Task: estimate the DFT (LDA) result for hexagonal TaAs2 (tantalum diarsenide) (space group P6_222).
Answer: DOS near EF (about ±0.4 eV) 0.513 states/eV per atom

Task: estimate the DFT-r2SCAN result for tetragonal Ti8Mo2NiPd (space group I4/mmm).
Answer: DOS near EF (about ±0.4 eV) 1.274 states/eV per atom

Q: What does DFT (LDA) give for ReRh2Al3 (space group P4/mmm)?
A: The DOS near EF (about ±0.4 eV) is 0.540 states/eV per atom.

Task: estimate the DFT-PBEsol result for orthorhombic Pb2Ge3Si3 (space group Amm2).
Answer: DOS near EF (about ±0.4 eV) 0.103 states/eV per atom, Hill-averaged shear modulus GH 34.23 GPa, E_VRH 85.80 GPa, frequency of the highest optical mode at Γ in the computed cell 344.6 1/cm, Poisson's ratio (Voigt–Reuss–Hill average) 0.253 and longitudinal wave speed cL in a polycrystal 4.218 km s⁻¹